Simulation summary

MgCd2Hg2Te5 in R3m was studied in r²SCAN (remark: without LO-TO splitting), where its highest-frequency Γ mode without LO–TO splitting equals 257 cm-1. Within HSE, tetragonal Zn<sub>2</sub>PdY<sub>3</sub> in P4/mmm is found to have a bulk modulus B<sub>0</sub> of 69 GPa.